zinc-blende GeSi, point defect Nᵢ, modeled as ordered, charge state q = -1 by HSE06 (remark: from a small supercell, whose images affect the defect strongly) => distance from N to Si (the nearest Si) 1.69 Å, stretching force constant between N and Si (the nearest Si) 21.7 eV/Å², distance from N to Si (the 2nd nearest Si) 1.78 Å, stretching force constant between N and Si (the 2nd nearest Si) 11.9 eV/Å², distance from N to Ge (the nearest Ge) 1.91 Å, stretching force constant between N and Ge (the nearest Ge) 13.6 eV/Å²
diamond cubic Si (space group Fd-3m), N on Si's site, charge +1 by PBEsol => distance from N to Si (the 4 nearest Si) 2.02 Å, stretching force constant between N and Si (the 4 nearest Si) 2.0 eV/Å²
3C-SiC (space group F-43m), N on C's site, charge +1 by r2SCAN => distance from N to Si (the 4 nearest Si) 1.91 Å, stretching force constant between N and Si (the 4 nearest Si) 3.8 eV/Å²